crystal; symmetry; functional; result
Bi4Te3SSe2; Pm, no. 6; PBE+D3(BJ); "mean Te–neighbor distance (3 nearest neighbors) 3.148 Å; mean S–neighbor distance (3 nearest neighbors) 2.773 Å"
Bi4Sb4S6Te5Se; Pm, no. 6; r2SCAN+D3(BJ); "mean Te–neighbor distance (3 nearest neighbors) 2.967 Å; mean Se–neighbor distance (3 nearest neighbors) 2.846 Å"
Bi2Sb2TeS5; Cm; PBE+D3(BJ); "mean Te–neighbor distance (3 nearest neighbors) 2.959 Å; mean S–neighbor distance (3 nearest neighbors) 2.790 Å"
Bi2Sb2STe5; C2/m, no. 12; PBE+D3(BJ); mean Te–neighbor distance (3 nearest neighbors) 3.044 Å
Pd2Se2TeS; P2_1, no. 4; PBEsol; mean Te–neighbor distance (3 nearest neighbors) 2.593 Å